First-principles data

| compound | symmetry | system | functional | remark | result |
|---|---|---|---|---|---|
| an O vacancy with added S near the interface of SiO2 on the polar faces of 4H-SiC | - | 0.7 Å into the amorphous SiO2 from interface 2, the C face, (000-1), of 4H-SiC against SiO2 | hybrid DFT (HSE06) | one site in one model | net spin polarization N↑ − N↓ in charge state -2 0.00 Bohr magnetons; d_min of the S atom (bond to Si, q = -2) 2.021 angstrom; Q(S) from IAO analysis, charge state -2 -0.57 e |
| low-cristobalite SiO2(101) (single-silanol coverage: 4.9 nm⁻²) | - | band of the Si-O stretch of OH bonded to Hf and Si (one mode per cell) at the reacting site before the step O-HfCl(OH)2* + H2O → O-Hf(OH)3* + HCl (earlier: HfCl4 binds at O-H and loses Cl as HCl, then H2O replaces the grafted group's Cl with OH, releasing HCl (twice)), cell area 1.6 nm² | rev-vdW-DF2 | not checked against measurements | IR intensity per cell with the field normal to the surface 35 km/mol |
| CdF2 (111) surface | - | reaction CdCl* + F* + SiCl4(g) → CdCl2* + SiFCl3(g) at a top Cd atom (originally bonded to 7 F), 1.50 nm² surface cell | r²SCAN+rVV10 | not checked against measurements | energy change on ligand uptake -1.26 eV |
| diamond (carbon) | - | tin–oxygen defect pair (Sn_C–O_C), charge -1, spin 1/2, about C1 symmetry, nucleus: C with 4 C at 1.48 to 1.56 Å, 1.48 Å from the atom with the most spin | DD-PBE0 on HSE06 geometries | - | isotropic ¹³C hyperfine coupling constant -22.2 MHz; anisotropic ¹³C HFC A_aniso (A∥ = A_iso + 2A_aniso) 1.78 MHz; spin-up minus spin-down electron count in the atom's Voronoi cell 0.005 electrons |
| monoclinic HfO2 | P21/c | Si on Hf's site next to Si on Hf's site, charge -1, spin 1/2, about C1 symmetry, nucleus: O with 1 Si at 1.67 Å and 2 Hf at 2.12 to 2.19 Å, 1.67 Å from the atom with the most spin | hybrid DFT (HSE06) | this charge is never the stable one | spin-up minus spin-down p occupation in the atom's PAW sphere 0.032 electrons |
| a single Zn adatom on bare ZrN(100) | - | - | rev-vdW-DF2 | the same calculation in r2SCAN+rVV10 missed its lab check on barriers; the program warned about an electronic state | lowest hopping diffusion barrier 0.071 eV |
| monoclinic zirconium dioxide | - | scandium–carbon defect pair (Sc_Zr–C_O), charge +1, spin 1, on the O site with 3 Zr at a mean 2.09 Å, about C1 symmetry, nucleus: Zr with 6 O at 2.10 to 2.23 Å and 1 C at 2.37 Å, 2.37 Å from the atom with the most spin | r²SCAN on HSE06 geometries | - | ⁹¹Zr nuclear quadrupole coupling constant (NQCC) -38.4 MHz; spin-up minus spin-down electron count in the atom's Voronoi cell 0.086 electrons |
| the reaction Si3H8* → SiH3SiH2* + SiH3* on Si-terminated CoSi2(111) precovered with 2.7 Me-amd per nm² | - | 1.49 nm² cell, Me-amd: N,N'-dimethylacetamidinate | r²SCAN+rVV10//rev-vdW-DF2 | not checked against measurements; the layer rearranges into a higher form than its reference, and a lower one may exist; the layer has a lower arrangement that the search missed | ΔrE for separately adsorbed species -1.26 eV |
| clean (110) surface of tantalum | - | Cl atom (in Cl3Hf; bonded to Hf) of the adsorbed product of the step HfCl4 → HfCl3* + Cl*, surface concentration Γ = 0.81 nm⁻² | PBEsol ΔSCF on r²SCAN+rVV10 geometries | its lab check passed, but had no case like this; the product may have lower forms; a charge-transfer final state, so the main line may lie higher | Cl 2p3/2 core-level binding energy (CLBE, Fermi-level reference, aligned to one measured peak) 198.88 eV |
| amorphous In-Ga-Zn oxide (In:Ga:Zn = 2:1:3) | - | Zn atom (bonded to 4 O; 3.94 Å from the defect) at an O vacancy holding one H (charge -1; as H on metal; the missing O was bonded to 1 In, 1 Ga and 1 Zn; nearest metals Zn at 1.7 Å, Ga at 1.7 Å, In at 2.3 Å, In at 2.8 Å and Zn at 3.2 Å) | DFT (r2SCAN) | such values missed their lab check; a learned potential made the glass; it may ionize in a larger cell; metals trap two of the electrons, and in HSE06 such forms are almost never as stable as charge +1; the sign means little, as η is near 1 | nuclear quadrupole coupling constant C_Q of ⁶⁷Zn 11.9 MHz; quadrupolar asymmetry 0.94 |
| regular Ge-Ge bond with an added H atom near the nitrided GeO2/Ge(001) interface | - | 1.1 Å deep in Ge, measured from interface 2 | hybrid DFT (HSE06) | one site in one model; the passivant doesn't stay bonded at the defect; the defect moves or rebonds away from this site; this method missed its lab check | isotropic 73Ge hyperfine splitting constant of the atom bearing the most spin density, in the 0 charge state -223.7 MHz |
| amorphous 1:2:1 indium-gallium-zinc oxide | - | defect-free | HSE06 ΔSCF on r²SCAN geometries | such values missed their lab check; a learned potential made the glass | ΔΔE_B(O 1s − Ga 2p), site mean, relative to crystalline β-Ga2O3, averaged over 8 quenched samples -0.24 eV; change in the mean binding-energy difference O 1s minus Ga 2p relative to crystalline β-Ga2O3, lowest of 8 quenched samples -0.29 eV; shift of the mean BE(O 1s) − BE(Ga 2p) versus crystalline β-Ga2O3, maximum over 8 quenched samples -0.16 eV; 1σ of Δ⟨EB(O 1s) − EB(Ga 2p)⟩ over 8 quenched samples 0.04 eV; sample-minus-crystalline In2O3 shift in the mean O 1s − In 3d binding-energy difference, averaged over 8 quenched samples 0.18 eV; Δ⟨BE(O 1s) − BE(In 3d)⟩ vs crystalline In2O3, min over 8 quenched samples 0.04 eV |
| zinc(II) oxide (ZnO) | - | vacancy–sulfur defect pair (V_Zn–S_O), charge -1, spin 1/2, about Cs symmetry, nucleus: O with 3 Zn at 1.90 Å, 2.99 Å from the atom with the most spin | hybrid DFT (HSE06) | this charge is never the stable one | ¹⁷O Fermi contact term -20.5 MHz; A_dip(¹⁷O) (A∥ = A_iso + 2A_dip) -16.4 MHz; nuclear quadrupole coupling constant of ¹⁷O 2.70 MHz; η_EFG 0.21; spin-up minus spin-down electron count in the atom's Voronoi cell 0.099 electrons; atomic s spin population ρs (PAW sphere) 0.003 electrons |
| tetragonal PTO | P4mm, No. 99 | barium atom occupying a titanium lattice site | DFT (r2SCAN) | - | Bader charge of the Ba atom in charge state 0 1.53 e; Bader charge of the Ba atom in charge state -2 1.49 e |
| amorphous InGaO_x (In/Ga = 1/5) | - | O atom (bonded to 2 Ga; 3.89 Å from the defect) at interstitial H (charge +1; as a hydroxyl; nearest metals Ga at 2.4 Å, Ga at 2.5 Å, Ga at 2.6 Å, In at 2.8 Å and Ga at 2.8 Å) | DFT (r2SCAN) | not checked against measurements; a learned potential made the glass; without the cell's charged background, about 0.2 eV higher per unit of positive charge; with the core hole its sign may differ | initial-state O 1s binding energy relative to the average for oxygen in the defect-free film -0.92 eV; initial-state O 1s core-level binding energy shift relative to the same atom in the defect-free structure 0.10 eV |
| the reaction Rh(CH2CHCH2)(CO)2* → Rh(CH2CHCH2)(CO)* + CO* on Al/Rh-terminated RhAl(110) precovered with 4.0 Al(CH3) per nm² | - | 1.01 nm² cell | r²SCAN+rVV10//rev-vdW-DF2 | the same calculation in rev-vdW-DF2 missed its lab check on clean surfaces' barriers; an adsorbed state may be short-lived | Ea from the adsorbed reactant 0.15 eV |
| the reaction Al(N(CH3)2)3* → Al(N(CH3)2)2* + N(CH3)2* on Al-terminated RuAl(100) precovered with 1.9 dmbd per nm² | - | 1.61 nm² cell, dmbd: 2,3-dimethylbutadiene | rev-vdW-DF2 | this method missed its lab check on clean surfaces' barriers; the layer rearranges into a higher form than its reference, and a lower one may exist; it binds differently on the clean surface | ETS(covered) − ETS(clean), both relative to the gas phase 2.93 eV |
| CH2 coadsorbed with EtCp on Mo(110) (EtCp preadsorbed at 2.3 nm⁻²) | - | surface cell area 1.75 nm² | rev-vdW-DF2 | - | Bader net charge Q_ads -0.82 e; work-function difference between the surface with and without the adsorbate 0.05 eV; highest harmonic vibrational frequency of the adsorbate 2901 cm⁻¹ |
| Zr_Mo in MoSi2(10-11) (hexagonal, Si termination, site depth 2.4 Å) | - | - | rev-vdW-DF2 | this method missed its lab check on pure metals | formation energy of substitutional Zr on the Mo site (referenced to the elemental solids) 0.25 eV; seg. energy (ref. like site at depth 4.6 Å, negative favors this site) 0.15 eV |
| amorphous In-Ga-Zn oxide (In:Ga:Zn = 3:1:1) | - | O atom (bonded to 2 In and 2 Ga at 1.86 to 2.20 Å), defect-free, quenched sample 5 | LAK on r²SCAN geometries | such values missed their lab check; a learned potential made the glass; the sign means little, as η is near 1 | ¹⁷O quadrupole coupling C_Q (eQV_zz/h) -1.64 MHz |
| CuCl* decomposition into Cu* + Cl* on aluminum-terminated θ-CuAl2(001) with 6.2 C2H5 per nm² already adsorbed | - | surface cell area 1.46 nm² | rev-vdW-DF2 | this method missed its lab check on clean surfaces' barriers; the layer has a lower arrangement that the search missed; the surface itself rearranges; any barrier to entering the layer is left out | apparent activation barrier, referenced to the gas-phase reactant -1.99 eV |
| (0001) surface of β-Si3N4 bearing 6.0 OH and 6.0 NH per nm², after 4.0 OH per nm² were replaced by Br | - | 1.50 nm² surface cell | r²SCAN+rVV10 | the starting surface has a lower form | mean Bader charge before modification of surface Si bonded to 1 Br of the added atoms 3.25 e; q_Si from Bader analysis, averaged over surface Si with 1 bonded added Br, after modification 3.13 e; mean Si–N back-bond length before modification, for back bonds that stay intact, surface Si bonded to 1 of the added Br 1.724 angstrom; mean d(Si–N) of intact back bonds, post-modification, surface Si with 1 added Br 1.711 angstrom |
| surface reaction CHCHCCH_ads → C2H2_ads + CHC_ads at the Hf/N-terminated (100) surface of HfN | - | - | optB88-vdW//rev-vdW-DF2 | the same calculation in rev-vdW-DF2 missed its lab check | Ea from the adsorbed reactant 1.30 eV |
| amorphous GaZnO_x (Ga/Zn = 1/1) | - | Zn atom (bonded to 4 O at 1.88 to 2.12 Å), pristine, quenched model 6 | LAK on r²SCAN geometries | such values missed their lab check; a learned potential made the glass | nuclear quadrupole coupling constant C_Q of ⁶⁷Zn 26.6 MHz |
| (111) face of bare aluminum | - | ordered monolayer of the phosphonic acid C12H27O3P (R-PO(OH)2 → RPO3H* + ½ H2, R = dodecyl), 4.84 molecules per square nanometre, with 1 in the computational cell | r²SCAN+rVV10 on rev-vdW-DF2 geometries | not checked against measurements; a thicker slab binds a little more weakly | grafting energy per molecule from the vapour onto the ungrafted surface (favourable when negative) -3.42 eV |
| SnF4 bulk phase | I4/mmm | etch reaction SnF4(s) + N2H4(g) → SnF4(N2H4)(g) | r²SCAN+rVV10 | - | total reaction energy per atom removed 0.65 eV |
| amorphous 3:2:1 indium-gallium-zinc oxide | - | O atom (neighbours Ga at 1.92 Å (which has 4 O), Ga at 1.96 Å (4 O), Ga at 1.97 Å (4 O), In at 2.45 Å (6 O); 2.22 Å from the defect) at an O vacancy (charge +2; the missing O was bonded to 1 In and 2 Ga; nearest metals Ga at 1.9 Å, Ga at 2.1 Å, In at 2.1 Å, In at 3.3 Å and Ga at 3.5 Å) | r²SCAN with a full core hole | such values missed their lab check; a learned potential made the glass; includes a lasting rearrangement of the glass | O K-edge XAS onset shift vs. the same atom in the defect-free structure 0.46 eV; shift in the center of gravity of the O K-edge absorption relative to the same atom without the defect -0.02 eV |
| gallium(III) arsenide (GaAs) | - | rhodium interstitial, spin magnetic moments of 2 and 1 μB in charge states +1 and 0, respectively | hybrid DFT (HSE06) | such energies were too low in their lab check | classical (Franck-Condon) emission energy for radiative electron capture at charge +1 0.43 eV; E_abs for electron photoemission to the conduction band from q = 0 (vertical) 0.80 eV; vertical luminescence energy for valence-band hole capture, initial defect charge 0 0.55 eV; vertical optical ionization energy, hole to the valence band, initial charge state +1 0.92 eV |
| single Pb atom on freestanding monolayer 1H-TaS2 with an O_S substitutional defect in the upper face | - | - | r²SCAN+rVV10 on rev-vdW-DF2 geometries | not checked against measurements; noisy, as this method makes the sheet falsely magnetic | penetration barrier from above, relative to the landing site 5.19 eV; permeation barrier through the sheet from the lower side, relative to the adsorption site where the atom lands 5.14 eV |
| yttrium and gadolinium co-doped monoclinic ZrO2 (P21/c) on 3.12% and 3.12% of cation sites respectively, with 1.56% of O sites vacant for charge compensation | - | zero external stress, random alloy modelled by one Zr30YGdO63 SQS | r²SCAN+rVV10 | not checked against measurements | min(apc, bpc, cpc) 5.170 angstrom; middle pseudocubic lattice parameter 5.233 angstrom; longest pseudocubic lattice constant 5.326 angstrom |
| unsupported (001) nanosheet comprising 6 cationic layers of antipolar Pbca-Hf0.5Zr0.5O2 | - | indexed on a 10.0 × 5.2 × 5.1 Å cell, Hf and Zr in alternate planes, bare, doped with 1 Ge for Hf per 53 Å² cell, dopants in the second cation layer | one-shot HSE06 on r²SCAN+rVV10 orbitals and geometries | not checked against measurements; the k-mesh can miss a band edge | ionisation energy I for the face near the dopant sites 8.45 eV; ionization energy at the surface far from the dopants 7.46 eV; dopant-side electron affinity 3.69 eV; far-side electron affinity 2.71 eV; calculated band gap (counting any surface states) 4.75 eV |
| (Li, Zr)-codoped w-GaN with Li on 8.33% and Zr on 16.7% of cation sites | - | fully relaxed, single Ga36Zr8Li4N48 SQS, single domain | DFT (PBEsol) | not checked against measurements | C11 264 GPa; C12 119 GPa; C13 100 GPa; C33 231 GPa; C44 70 GPa |